Calculated properties

At the r²SCAN level, ordered PdSn0.75Si0.25 (No. 6) shows a hyperbolic bandwidth of 0.00 eV and a mean ε2 over 800–2500 nm (interband only, no Drude term) of 29.

According to r²SCAN, Pt3CuSi5 (No. 15) has a hyperbolic bandwidth of 0.00 eV and a mean ε2 over 800–2500 nm (interband only, no Drude term) of 36.